First-principles data

- Ni3Pd2Cu (C2/m): r2SCAN magnetic polarization J 0.43 T, spin polarization P at the Fermi energy -67 %